DFT results

Formula	Symmetry	System	expt.	Functional	Remark	Result
GaInZnO4	#160	indium-site yttrium, direction-averaged, ordered cell, neutral charge state, n_def = 1×10^20 cm^-3	-	HSE06 (partly with r²SCAN force constants) + T-matrix and Boltzmann transport	the same calculation in r2SCAN missed its lab check; the real, disordered material conducts heat much less well	lattice thermal conductivity at 300 K with a boundary scattering length of 20 nm 5.77 W/m-K; lattice thermal conductivity at 300 K with a boundary scattering length of 100 nm 10.4 W/m-K; lattice thermal conductivity at 300 K with a boundary scattering length of 1000 nm 17.7 W/m-K
surface reaction SiH3Br(a) → SiH3(a) + Br(a) on the Si termination of TiSi(210) (unit cell axes b < c < a)	-	-	-	RPBE//rev-vdW-DF2	not checked against measurements	energy of reaction with all species adsorbed separately -0.24 eV
dissociative electron attachment to gas-phase MnCl(CO)3 yielding Cl⁻ and Mn(CO)3	-	-	-	ωB97M-V//ωB97X-D3(BJ)	not checked against measurements; the double hybrid and the other functionals disagree	reaction threshold energy from thermochemistry at 0 K 0.62 eV
β-Si3N4(0001) slab capped with 6.0 NH2/nm² and 6.0 NH/nm²	-	etch step (*N)2GeF2 + HF(g) + H2O(g) → (*N)GeF3···*NH + H2O(g) (HF adding across the Ge-N back bond, with H2O as the proton's relay; once the site has reacted with 1 HF; Ge in place of the reacting Si atom; the site also has a dative bond to *NH2), computational cell spanning 1.50 nm² in the surface plane	-	r²SCAN+rVV10	-	zero-point energy correction to the TS energy with respect to the isolated reactants 0.04 eV; zero-point contribution to ΔE_rxn from separated reactants to separated products 0.14 eV
gas-phase dissociative electron attachment e⁻ + SiH3CH2SiH2Me → SiH3CH2SiH2⁻ + CH3	-	parent molecule: 1,3-disilabutane	-	CCSD(T)//ωB97X-D3(BJ)	not checked against measurements	reaction threshold energy from thermochemistry at 0 K 2.33 eV
polar orthorhombic (Pca21) HfO2 with Y on 6.25% of the cation sites and Ta on 6.25% of the cation sites	-	stress-free, one quasi-random Hf28Y2Ta2O64 cell, uniform polarization reversal with oxygen crossing the cation planes, through Pbcm	-	LDA	the same calculation in r2SCAN+rVV10 missed its lab check; real films switch at far lower fields	theoretical intrinsic coercivity from the steepest slope of the polarization-reversal path, forward 18.5 MV/cm; backward intrinsic coercive field (maximum-slope estimate from the switching path) 18.6 MV/cm
hydroxylated (-111) surface of monoclinic HfO2 with 2.3 terminal and 2.3 bridging OH groups per nm²	-	surface Hf atom (bonded to 6 O, and to O of the adsorbate; 1.8 Å below the adsorbate-free surface's top heavy atom) beside intact adsorbed CF3COOH, adsorbed at a surface density of 0.76 × 10¹⁴ per cm²	-	PBEsol ΔSCF on r²SCAN+rVV10 geometries	its lab check passed, but had no case like this; at best metastable, as a reacted form is lower; a bond of the surface opens; less sure for a transition metal in a compound	Hf 4f7/2 binding energy shift relative to the substrate peak 0.18 eV
zinc-blende InSb	#216	indium-site chromium	InSb (zincblende, F-43m): defect level above the valence band = 0.07 eV (for Cr, acceptor)	HSE	an unsure finite-size correction; spin-orbit coupling matters here, and is left out; less sure for a partly filled d or f shell; this method missed its lab check	(0/-) thermodynamic transition level above the valence band edge 0.23 eV; (0/-) thermodynamic transition level below the conduction band edge 0.13 eV